Simulation summary

Task: estimate the LAK on r²SCAN geometries result for an In atom (bonded to 5 O; to 4 O without the defect; 2.84 Å from the defect) at interstitial H (charge +1; as a hydroxyl; nearest metals Ga at 2.5 Å, Ga at 2.7 Å, In at 2.8 Å, Ga at 3.3 Å and Ga at 3.9 Å) in InGaZnO4 in a low-density amorphous state at 4.75 g/cm³ (remark: such values missed their lab check, which had only other elements; a learned potential made the glass; includes a lasting rearrangement of the glass).
Answer: ¹¹⁵In quadrupolar coupling constant C_Q 152 MHz

Q: What does PBEsol give for the band of the Si-O stretch of O bonded to Hf and Si (mixed with the Hf-O stretch of O bonded to Hf and Si; one mode per cell) at the reacting site after the step O-H* + HfCl4 → O-HfCl3* + HCl on (101) surface of α-cristobalite SiO2 with 4.9 Q³ silanols/nm² (1.6 nm² cell) (remark: not checked against measurements; the product may have lower forms; rough, from few k-points)?
A: The in-plane infrared intensity I_x + I_y per cell is 270 km/mol.